Calculated properties

crystal & space group & case & method & remark & result \\
\hline
hexagonal CrIr$_{3}$ & P6$_{3}$/mmc, #194 & - & GGA-PBEsol & - & bulk modulus B 353 GPa \\
orthorhombic IrIn$_{2}$O$_{6}$ & Pnnm, #58 & neutral interstitial fluorine (F$_{i}$), 36-atom cell, from the pure elements & HSE & doubtful: it includes the strain energy of another functional's geometry & E$_{f}$ -0.89 eV \\
Al4 As6 Ga1 In1 & #8 & - & GAM & - & heat of formation 0.05 eV atom⁻¹ \\
orthorhombic Sc$_{5}$InN$_{6}$ & Pmmm, #47 & neutral vacancy on the nitrogen sublattice (V$_{N}$) (site 1 of 4), 24-atom cell & r²SCAN & - & calculated widest band gap in the vicinity of the Fermi level 0.331 eV; calculated energy of the lowest unoccupied state relative to the highest occupied state 0.000 eV \\